First-principles data

WVB$_{4}$ in Pmmm, No. 47, uniaxial strain ε = -2% along [100]
functional: HSE06
volume: 8 Å³/atom

PbSrK$_{2}$Si$_{2}$O$_{7}$ in P3, No. 143
functional: WC
hole mass (harmonic mean over directions): 6.914 m_e

Fe2Co3Pd4 in C2/m
functional: SevenNet-0 (machine-learned potential)
remark: doubtful: it relaxed to a cell whose proportions differ from the given one's by over 8%
bulk modulus: 153 GPa

SnAu in P4/mmm, No. 123
functional: PET-MAD-S 1.6 (machine-learned potential)
remark: doubtful
bulk modulus: 79 GPa

Au$_{5}$Pd$_{3}$Nb in Imm2, No. 44
functional: PBEsol
energy of formation: -0.2 eV/atom

SbGa$_{3}$Se$_{4}$Te$_{2}$ in Cm, No. 8, +1.6% strain along the [100] axis, no transverse cell relaxation
functional: HSE06
computed smallest direct gap: 1.830 eV

Ga5N2PSb2 in R3m, at 7.5 GPa
functional: PBEsol
volume: 17 Å³/atom

Mo$_{5}$Ge$_{3}$ in I4/mcm, No. 140, under 4 GPa pressure
functional: PET-OMat-S (machine-learned potential)
volume: 15 Å³/atom

NiCuMn$_{2}$Se$_{4}$ in P$\bar{4}$2m, No. 111
functional: r2SCAN
remark: doubtful
volume: 24 Å³/atom

CdK$_{2}$Ge in Cmcm, No. 63
functional: r2SCAN
remark: doubtful: the gap is so narrow that the bands may be inverted
hole mass (harmonic mean over directions): 0.748 m_e

lanthanum(III) oxide in Pnma, No. 62
functional: DD-RSH-CAM
computed band gap: 4.8 eV
lab value: La2O3 (P-3m1): band gap = 6.0 eV

lead orthogermanate in I4/mmm, No. 139
functional: DD-RSH-CAM
computed smallest direct gap: 3.732 eV
median energy of the optical transitions: 7.521 eV

AlGa$_{2}$PAs$_{2}$ in P3m1, No. 156, under 3 GPa pressure
functional: PBEsol
hole mass (harmonic mean over directions): 0.179 m_e

niobium monosulfide in P$\bar{6}$m2, No. 187
functional: r2SCAN
energy of formation: -1.1 eV/atom

GaCrMoC in P$\bar{3}$m1, No. 164
functional: AM05
computed band gap: 0.0 eV

W$_{3}$NbSe$_{7}$Te in P3m1, No. 156
functional: r2SCAN
remark: doubtful: it includes the strain energy of another functional's geometry
energy of formation: -0.6 eV/atom

Cd2ZnS3 in I4/mmm
functional: vdW-DF-C09
remark: doubtful: it includes the strain energy of another functional's geometry
energy of formation: -0.7 eV/atom

rubidium azide in R$\bar{3}$m, No. 166
functional: rSCAN
computed band gap: 4.5 eV

SnPb$_{3}$Te$_{4}$ in C2/m, No. 12, (001)-plane biaxial strain: -1%
functional: PBEsol
remark: doubtful: the gap is so narrow that the bands may be inverted
mean electron mass: 0.11 m_e

vanadium digermanide in Pnma, No. 62
functional: PBEsol
bulk modulus: 142 GPa

C$_{4}$H$_{6}$N$_{2}$S$_{3}$ in P2$_{1}$/c, No. 14
functional: r2SCAN+D4
remark: doubtful: it includes the strain energy of another functional's geometry
energy of formation: 0.0 eV/atom

Ba2VO4 in I4/mmm
functional: HSE06
volume: 15 Å³/atom

Ga$_{6}$AsSb$_{5}$ in R3, No. 146
functional: MS0
remark: doubtful: it includes the strain energy of another functional's geometry
energy of formation: -0.2 eV/atom

Pd3Bi2Se2 in C2/m, +1.5% uniaxial strain along [001]
functional: PET-MAD-S 1.6 (machine-learned potential)
volume: 22 Å³/atom

ordered Hf$_{2}$Pt$_{2}$Al$_{0.5}$In$_{0.5}$Sb in I$\bar{4}$, No. 82
functional: PBEsol
computed band gap: 0.9 eV

ReOsO$_{6}$, ultrathin sheet, biaxially strained in plane by +0.8%
functional: PBEsol
density of states within about 0.2 eV of the Fermi level: 0.417 states/eV per atom
spin polarisation near the Fermi level: 9.43 %
largest spin moment on one atom: 0.549 μB
mean in-plane stress, positive in tension: 2.769 N/m

MgLa2SiS6 in R-3
functional: GAM
hole mass (harmonic mean over directions): 0.631 m_e
shear modulus (Hill average): 17.03 GPa
Young's modulus (Hill average): 46.41 GPa
elastic constant C11: 95.85 GPa
elastic constant C12: 51.62 GPa

GeC in P3m1
functional: r2SCAN
volume: 12 Å³/atom

C10H22 in P-1
functional: CAM-B3LYP
computed band gap: 11.3 eV

Hg$_{2}$Cd$_{5}$STe$_{6}$ in Cm, No. 8
functional: AM05
remark: doubtful: the gap is so narrow that the bands may be crossed or inverted
computed band gap: 0.1 eV

Sn$_{2}$Ba$_{3}$O$_{7}$ in Cmmm, No. 65, (100)-plane biaxial strain: -1.6%
functional: HSE06
volume: 16 Å³/atom

In$_{2}$ZnTa in P4/mmm, No. 123
functional: MS2
density of states within about 0.2 eV of the Fermi level: 0.648 states/eV per atom
mean Fermi velocity: 5.023 10⁵ m/s